First-principles data

Q: What does hybrid DFT (HSE06) give for Cu substituting for B in c-boron nitride (charge +1, spin 3/2, about Td symmetry, nucleus: Cu with 4 N at 1.80 Å, part of the defect and with the most spin) (remark: not checked against measurements)?
A: The quadrupole coupling eQVzz/h of ⁶³Cu is 0.00 MHz.

Q: What does PBEsol on HSE06 geometries give for the Ga_Al–Cu_i center in alpha-alumina in R-3c (charge +2, spin 1/2, about C1 symmetry, nucleus: Cu with 6 O at 1.90 to 2.04 Å and 2 Al at 2.24 to 2.25 Å, part of the defect and with the most spin) (remark: not checked against measurements)?
A: The quadrupole coupling eQVzz/h of ⁶³Cu is -94.5 MHz.